Within r2SCAN, ordered Ge$_{0.25}$Si$_{0.75}$O$_2$ (P3$_2$21, no. 154) is found to have a formation energy per atom of -2.70 eV atom⁻¹.
Within r2SCAN+rVV10, Ca$_4$LaTe$_5$ (I4/m, no. 87) is found to have a formation energy per atom of -1.88 eV atom⁻¹.
Within r2SCAN, Ta$_4$Mo (I4/m, no. 87) is found to have a formation energy per atom of -0.10 eV atom⁻¹.
Within r2SCAN, ordered HgSe$_{0.5}$S$_{0.5}$ (I$\bar{4}$2d, no. 122) is found to have a formation energy per atom of -0.22 eV atom⁻¹.
Within r2SCAN, stannite Ag$_2$CdGeSe$_4$ is found to have a formation energy per atom of -0.37 eV atom⁻¹.
La$_2$MnTiO$_6$ (P2$_1$/c, no. 14) was studied in r2SCAN, where its formation energy per atom equals -3.34 eV atom⁻¹.
Th$_2$N$_2$Te (I4/mmm, no. 139) was studied in r2SCAN, where its formation energy per atom equals -2.08 eV atom⁻¹.
Within r2SCANh, In5P3Te3 (Cm) is found to have a formation energy per atom of -0.41 eV atom⁻¹.
Within r2SCAN+rVV10, Ag$_2$CrCl$_6$ (P$\bar{1}$, no. 2) is found to have a formation energy per atom of -1.03 eV atom⁻¹.
Ba4P2O (P21/c) was studied in HSEsol, where its formation energy per atom equals -1.60 eV atom⁻¹.
Within r2SCAN+rVV10, HgSbAs (R3m, no. 160) is found to have a formation energy per atom of 0.07 eV atom⁻¹.
Within r2SCAN, Sc$_5$Si$_4$ (Cmce, no. 64) is found to have a formation energy per atom of -0.80 eV atom⁻¹.